PBEsol run on tetragonal Ta3Ru (space group P4/mmm) finished: bulk modulus B_0 = 245 GPa
PBEsol run on tetragonal AgIn3As2Se2 (space group P-4m2) finished: bulk modulus B_0 = 55 GPa
PBEsol run on hexagonal V4InZnC2 (space group P-6m2) finished: bulk modulus B_0 = 173 GPa
PET-OMat-S (machine-learned potential) run on LiScNiSi (space group F-43m) finished: bulk modulus B_0 = 115 GPa
MACE-MPA-0 (machine-learned potential) run on monoclinic ordered ZnSnSe1.5Te0.5 (space group Cm) finished: bulk modulus B_0 = 15 GPa
PET-OMAD-S (machine-learned potential) run on tetragonal Nb2MoAl (space group P42/mmc) finished: bulk modulus B_0 = 165 GPa
PBEsol run on trigonal ordered Mg0.5Zn0.5IrGa (space group P-3m1) finished: bulk modulus B_0 = 158 GPa
PET-OMAD-S (machine-learned potential) run on tetragonal SrPd2GeP (space group I4mm) finished: bulk modulus B_0 = 97 GPa
rVV10 run on triclinic VNIF3 (space group P-1) finished: bulk modulus B_0 = 20 GPa
PBEsol run on monoclinic TaVSi2 (space group P2/m) finished: bulk modulus B_0 = 187 GPa
rigid-ion Morse (force field) run on monoclinic ZnSnO3 (space group C2/m) finished: bulk modulus B_0 = 150 GPa
r2SCAN run on cubic Ti2MoPt (space group Fm-3m) finished: bulk modulus B_0 = 208 GPa
PET-OMAD-S (machine-learned potential) run on rhombohedral ordered InAs0.2Sb0.8 (space group R3m) finished: bulk modulus B_0 = 43 GPa
PBEsol run on cubic Zr3TiO (space group Pm-3m) finished: bulk modulus B_0 = 144 GPa
PET-OMat-S (machine-learned potential) run on Mg2ZrIn (space group P4/mmm) finished: bulk modulus B_0 = 62 GPa
PET-OMAD-S (machine-learned potential) run on PbGe3 (space group I-42d) finished: bulk modulus B_0 = 49 GPa
PBEsol run on tetragonal Pb2MgSnTe4 (space group P4mm) finished: bulk modulus B_0 = 46 GPa
rVV10 run on orthorhombic LiAsCO (space group Cmcm) finished: bulk modulus B_0 = 24 GPa
PBEsol run on ZrNbZn (space group I4mm) finished: bulk modulus B_0 = 130 GPa
MACE-MPA-0 (machine-learned potential) run on cubic ordered Mg0.5Zn0.5Zr3O (space group Fm-3m) finished: bulk modulus B_0 = 121 GPa
PBEsol run on monoclinic Cu2Ni2AgAuIn4 (space group Cm) finished: bulk modulus B_0 = 111 GPa
PBEsol run on Sr2CdCu (space group R3m) finished: bulk modulus B_0 = 22 GPa
MACE-MPA-0 (machine-learned potential) run on tetragonal AgAlSnS4 (space group I-4) finished: bulk modulus B_0 = 30 GPa
HSE06 run on Mg3Au2In (space group P4/mmm) finished: bulk modulus B_0 = 66 GPa